DFT-PBE predicts that GaGeScTe4 [I-4m2, No. 119] has an average volume per atom of 29.1 Å3/atom.
DFT (LDA) predicts that PbZr [Pnma, No. 62] has an average volume per atom of 23.0 Å3/atom.